DFT results

a-SiO2 slab with 4.1 surface OH per nm², HfI4 adsorbed on a full inhibitor layer of butylphosphonic acid (bound by BuPO3H2 + OH* → PC4H10O3* + H2O; 3.4 per nm²), surface cell area 1.45 nm², p = 10 Pa by transition-state theory on HSE06-D3(BJ)//r2SCAN+rVV10 (remark: not checked against measurements; one patch of a glass that a learned potential made; the slab has a lower form; with estimated vibrations) → log10 of the equilibrium fractional coverage by the intact molecule at 250 °C, ignoring reactions 0.0
bare W(110) slab, tetrakis(dimethylamido)zirconium adsorbed on a full inhibitor layer of acetylacetone (enol) (bound by Hacac → C5H7O2* + ½ H2; 2.7 per nm²), surface cell area 1.48 nm², p = 10 Pa by transition-state theory on rev-vdW-DF2//r2SCAN+rVV10 (remark: not checked against measurements; with estimated vibrations) → log10 of the equilibrium fractional coverage by the intact molecule at 250 °C, ignoring reactions -9.7
amorphous Si3N4 film surface with NH2 and NH site densities of 4.3 and 4.3 nm⁻², respectively, HfCl4 adsorbed on a full inhibitor layer of benzenethiol (bound by PhSH + NH2* → C6H5S* + NH3; 3.4 per nm²), less one molecule per cell,, surface cell area 1.16 nm², p = 10 Pa by transition-state theory on rev-vdW-DF2//r2SCAN+rVV10 (remark: not checked against measurements; one patch of a glass that a learned potential made; the slab has a lower form; with estimated vibrations) → log10 of the equilibrium fractional coverage by the intact molecule at 250 °C, ignoring reactions -3.7
bare Ru(0001) slab, methoxo(methyl)bis(methylcyclopentadienyl)hafnium adsorbed on a full inhibitor layer of aniline (bound by aniline → C6H6N* + ½ H2; 1.9 per nm²), surface cell area 1.57 nm², p = 10 Pa by transition-state theory on rev-vdW-DF2//r2SCAN+rVV10 (remark: not checked against measurements; with estimated vibrations) → log10 of the equilibrium fractional coverage by the intact molecule at 250 °C, ignoring reactions -7.1
a-Al2O3 slab with 7.2 surface OH per nm², MoOF4 adsorbed on a full inhibitor layer of (dimethylamino)trimethylsilane (bound by SiMe3(NMe2) + H* → SiC3H9* + C2H7N; 2.7 per nm²), less one molecule per cell,, surface cell area 1.11 nm², p = 10 Pa by transition-state theory on HSE06-D3(BJ)//r2SCAN+rVV10 (remark: not checked against measurements; one patch of a glass that a learned potential made; the slab has a lower form; with estimated vibrations) → log10 of the equilibrium fractional coverage by the intact molecule at 400 °C, ignoring reactions -2.6